POF2 (space group P21) was studied in r²SCAN+D4, where its ρ equals 2.41 g/cm³ and its E_hull (compound itself excluded from the hull) equals 54 meV per atom. Within r²SCAN+rVV10, Nd2BeSb4 (space group P-4m2) (remark: 4f moments left out) is found to have a magnetic moment per atom of 0.00 μB/atom. Within DFT (r2SCAN), cubic Ag2O is found to have a ρ of 7.15 g/cm³, an E_hull (compound itself excluded from the hull) of -10 meV per atom and an atomization energy per atom of 3.01 eV atom⁻¹. Experiment gives it a density of 7200 kg/m³ and a cohesive energy of 2.92 eV per atom (heats of formation). Within DFT (r2SCAN), NbNiBe2 (space group R-3m) is found to have a magnetic moment per atom of 0.00 μB/atom. Within r²SCAN+rVV10, LiCdVF6 (space group P-31c) is found to have a formation energy from the elements of -3.03 eV atom⁻¹. Within r²SCAN+rVV10, PdSeCl (space group P-1) is found to have a formation energy from the elements of -0.52 eV atom⁻¹. Within HSEsol, Cs2Ba3GeCl4 (space group Immm) is found to have a magnetic moment per atom of 0.00 μB/atom. CaCdSb2 (space group Imm2) was studied in r²SCAN+rVV10, where its average volume per atom equals 27.3 Å^3/atom.